Calculated properties

According to PBE, the PdCoGe2 (100) surface (Pmn21, #31) (5.1-Å-thick slab) (remark: doubtful: it includes the strain energy of another functional's geometry) has a surface energy γ of 1.3 J/m^2.
At the PBEsol level, Ga4Sb3P (P-43m, #215) shows a density of states N(E) averaged over approximately E_F ± 0.4 eV of 0.040 states/eV per atom.
At the r2SCAN+rVV10 level, Al5P2As3 (I-4m2) (remark: doubtful: it includes the strain energy of another functional's geometry) shows a formation energy from the elements of -0.7 eV per atom.
At the rev-vdW-DF2 level, the (110) surface of CoCuAl2 (P4/mmm) (8.0 Å film) shows a density of states N(E) averaged over approximately E_F ± 0.2 eV of 0.539 states/eV per atom, a spin polarization ratio near the Fermi energy of -2.74 % and a highest spin moment of any atom of 0.164 Bohr magnetons.
According to SevenNet-0 (machine-learned potential), a neutral Mo monovacancy (VMo) (site 1 of 2) in MoSiC2 (P3m1, #156) (32-atom supercell, referenced to the pure elements) has a formation enthalpy of 3.8 eV.
According to MACE-MPA-0 (machine-learned potential), the A-type yttrium oxide (11-20) surface (9.2-Å-thick slab) has a surface energy γ of 1.4 J/m^2. In the lab, Y2O3 (cubic, Ia-3) shows a mean surface energy of 1.66 J/m² (surface enthalpy).
At the PBEsol level, the (11-20) surface plane of Ni2Ge (dinickel germanide) (P63/mmc, #194) (4.0-Å-thick slab) shows a density of states N(E) averaged over approximately E_F ± 0.2 eV of 1.064 states/eV per atom.
According to PBE, the (11-20) surface plane of ZnSiN2 (zinc silicon nitride) (R3m, #160) (4.6-Å-thick slab) has a CBM depth below vacuum of 4.5 eV.